Task: estimate the r²SCAN result for cubic CdF2 (external pressure of 12 GPa).
Answer: directionally averaged hole effective mass (harmonic mean) 2.814 m_0

Task: estimate the PBE result for rhombohedral S1 Te2 Zr3 (space group R32) (-0.8% biaxial strain parallel to (0001)).
Answer: a-axis length 6.337 Å, lattice constant c 11.32 Å, density 7.099 g/cm³, average nearest-neighbor distance 2.806 Å, shortest Zr–X distance (X in the first shell) 2.785 Å and longest center-to-vertex distance in the Zr coordination polyhedron 2.874 Å